At the PBE+D3(BJ) level, tetragonal AgLi2N (#123) shows a calculated band gap of 0.1 eV.
At the PBE0@PBE level, SnGeO4 (Cmmm) (-1% biaxial strain in the (001) plane) shows a calculated band gap of 3.6 eV.